Simulation summary

Task: estimate the ωB97M-V/SMD//B3LYP-D4 result for the third transition state in the aqueous cleavage of the Si-Si bond of Si(OH)3-SiH2SiH3 (a cluster model of silicon) by F⁻ (3 further explicit waters, etchant at 1 mol/L, associative path; at this point: H transfer).
Answer: intrinsic atomic orbital charge on the central Si 1.96 e and intrinsic atomic orbital charge on the leaving Si -0.14 e

Q: What does ωB97M-V/SMD//B3LYP-D4 give for the second intermediate in the aqueous cleavage of the Si-P bond of SiH2(OH)-PH2 (a cluster model of phosphorus-doped silicon) by NH2O⁻ (3 further explicit waters, etchant at 1 mol/L, associative path; at this point: with the bond broken and a new group on the center)?
A: The intrinsic atomic orbital charge on the central Si is 1.36 e and the intrinsic atomic orbital charge on the leaving P is -0.68 e.

Task: estimate the ωB97M-V/SMD//B3LYP-D4 result for the third intermediate in the aqueous cleavage of the Si-Ge bond of Si(OH)3-GeH3 (a cluster model of SiGe) by water (helped by NH3) (3 further explicit waters, etchant at 1 mol/L, associative path; at this point: with the bond broken and a new group on the center).
Answer: intrinsic atomic orbital charge on the central Si 1.94 e and intrinsic atomic orbital charge on the leaving Ge -0.35 e

Q: What does ωB97M-V/SMD//B3LYP-D4 give for the second intermediate in the aqueous cleavage of the Si-Sb bond of SiF3-SbH2 (a cluster model of antimony-doped silicon) by OH⁻ (3 further explicit waters, etchant at 1 mol/L, associative path; at this point: with the bond broken and a new group on the center)?
A: The intrinsic atomic orbital charge on the central Si is 2.12 e, the intrinsic atomic orbital charge on the leaving Sb is -0.57 e and the Si-O Wiberg bond order (new bond) is 0.90.

Task: estimate the ωB97M-V/SMD//B3LYP-D4 result for the third intermediate in the aqueous cleavage of the Si-Si bond of SiF3-SiH2OH (a cluster model of silicon) by HF2⁻ (3 further explicit waters, etchant at 1 mol/L, associative path; at this point: with the bond broken and a new group on the center).
Answer: intrinsic atomic orbital charge on the central Si 2.10 e and intrinsic atomic orbital charge on the leaving Si 0.13 e

Q: What does ωB97M-V/SMD//B3LYP-D4 give for transition state 3 for aqueous-phase rupture of the Si–N bond by HF2⁻ in a SiF3-N(SiH3)2 cluster representing silicon nitride (no further explicit waters, etchant at 1 mol/L, associative path; at this point: Si-N breaks)?
A: The intrinsic atomic orbital charge on the central Si is 2.08 e and the intrinsic atomic orbital charge on the leaving N is -1.19 e.

Task: estimate the ωB97M-V/SMD//B3LYP-D4 result for intermediate II of the aqueous-phase cleavage of Si–Ge in Si(OH)3–GeH3 (SiGe cluster) by OH⁻ together with N(CH3)4⁺ (3 further explicit waters, etchant at 1 mol/L, its parts already together, associative path; at this point: with the bond broken and a new group on the center).
Answer: intrinsic atomic orbital charge on the central Si 1.94 e and intrinsic atomic orbital charge on the leaving Ge -0.40 e